Simulation summary

Q: What does PBEsol ΔSCF on r2SCAN geometries give for a Zr atom (bonded to 8 O at 2.00 to 2.63 Å; bonded to the added O; 3.4 Å into the monoclinic ZrO2(010) from the electrode's outer plane) at interstitial O (1.8 Å into the monoclinic ZrO2(010) from the electrode's outer plane) in a stack of monoclinic ZrO2(010) between TiN(001) electrodes with 5.5 more O per nm² (remark: atoms' shifts narrowly missed their lab check; one small model of the interface; includes a wider rearrangement of the stack; the oxide's binding energies are probably too high)?
A: The ΔE_B(Zr 3d) relative to ZrF₄ vapor (solid referred to the Fermi level, vapor to the vacuum level) is -9.08 eV.

Task: estimate the r2SCAN result for an O atom (bonded to 1 In and 2 Ga; to 1 In, 1 Ga and 1 Zn without the defect; 2.31 Å from the defect) at an O vacancy holding one H (charge -1; as H on metal; the missing O was bonded to 2 In and 2 Ga; nearest metals Ga at 2.1 Å, In at 2.4 Å, Ga at 2.4 Å, In at 2.8 Å and In at 3.2 Å) in amorphous InGaZnO₄ generated with a cooling rate of 270 K/ps (remark: such values missed their lab check; a learned potential made the glass; it may ionize in a larger cell; metals trap two of the electrons, and in HSE06 such forms are almost never as stable as charge +1; includes a lasting rearrangement of the glass).
Answer: ¹⁷O quadrupolar coupling constant C_Q 5.39 MHz and quadrupole asymmetry parameter η 0.77